DFT results

- Al3As2P in Cmc21: RPBE heat of formation -0.56 eV/atom
- Li3SbTe4 in P-43m, neutral Sb vacancy, 32-atom cell, from the pure elements: PBE+D3(BJ) (remark: doubtful: it includes the strain energy of another functional's geometry) E_form 0.89 eV
- Ge7C in P3m1, (11-20) slab, 9.5 Å thick film: DFT (r2SCAN) calculated electronic band gap 0.20 eV
- ordered W0.75Mo0.25O3 in P4, substitutional vanadium on the W site (site 1 of 3), site fraction 1/6: DFT-PBE (remark: doubtful: the moment doesn't fit the electron count, so bands are partly filled on this k-mesh) net spin magnetic moment per cell 0.573 μ_B, maximum site-projected spin moment 0.108 μ_B
- Ir2Al9 in P2_1/c, (001) slab, 13.1 Å thick film: DFT-PBE electron work function 4.36 eV
- Tl3AsSeS2 in Cm: DFT-PBE orientationally averaged effective hole mass (harmonic average) 0.695 mₑ
- FeSi-type RuSi in P213, Fe substituting for Ru, 6.25% Fe: DFT-PBE a 4.720 Å, ⟨dNN⟩ (dopant site, 13-fold coordination) 2.667 Å, relative change in mean atomic volume -0.976 %
- L12 Fe3Ge, (111) slab, 8.3 Å thick film: DFT-PBEsol γ_surf 1.85 J/m^2